## CH3C(C)(CH3)NH2* → CH3C(C)CH3* + NH2* on W(110)
r²SCAN+rVV10//rev-vdW-DF2 results
remark: the same calculation in rev-vdW-DF2 missed its lab check
activation barrier relative to the adsorbed reactant: 0.83 eV

## the reaction AlCl3* → AlCl2* + Cl* on Al-terminated RuAl(100) precovered with 2.5 Me-amd per nm², 1.61 nm² cell, Me-amd: N,N'-dimethylacetamidinate
harmonic transition-state theory on r²SCAN+rVV10//rev-vdW-DF2 results
remark: the same calculation in rev-vdW-DF2 missed its lab check on clean surfaces' barriers; the layer rearranges into a higher form than its reference, and a lower one may exist; the barrier may be too high, as the path starts above the reactants' lowest state; the saddle has no imaginary mode on a rigid slab; may be too fast, as any rise to the separated fragments isn't counted
log10(k_1/s⁻¹), forward step, T = 200 °C: 6.2
log10(k_1/s⁻¹), forward step, T = 300 °C: 7.3
log10(k_1/s⁻¹), forward step, T = 400 °C: 8.1

## amorphous In-Zn oxide (In:Zn = 1:5), H atom (of a hydroxyl; nearest O at 0.983 and 1.76 Å; its O has Zn at 1.94 Å (which has 4 O), Zn at 2.03 Å (4 O), Zn at 2.26 Å (4 O)) at interstitial H (charge +1; as a hydroxyl; nearest metals Zn at 2.2 Å, Zn at 2.4 Å, Zn at 2.4 Å, Zn at 2.7 Å and In at 2.7 Å)
LAK on r²SCAN geometries results
remark: such values missed their lab check, which had only other elements; a learned potential made the glass; includes a lasting rearrangement of the glass
²H quadrupole coupling C_Q (eQV_zz/h): 0.232 MHz
quadrupolar asymmetry: 0.07

## Rh(CH2CHCH2)3 on the (111) surface of rhodium precovered with 5.1 hydrogen atoms per nm², 1.57 nm² cell
optB88-vdW//rev-vdW-DF2 results
remark: the same calculation in rev-vdW-DF2 missed its lab check on clean surfaces; it may split as it lands
E_ads − E_ads(clean surface), positive if weaker: 0.07 eV